Simulation summary

Q: What does HSE06 on r2SCAN geometries give for an O atom (bonded to 2 Ga and 1 Zn; 3.42 Å from the defect) at an O vacancy holding one H (charge +1; as H on metal; the missing O was bonded to 1 Ga and 2 Zn; nearest metals Zn at 1.9 Å, Zn at 2.1 Å, Ga at 2.1 Å, Zn at 2.8 Å and In at 3.3 Å) in amorphous InGaZnO4 (remark: such values missed their lab check; a learned potential made the glass; includes a lasting rearrangement of the glass)?
A: The ¹⁷O quadrupolar coupling constant C_Q is 5.01 MHz.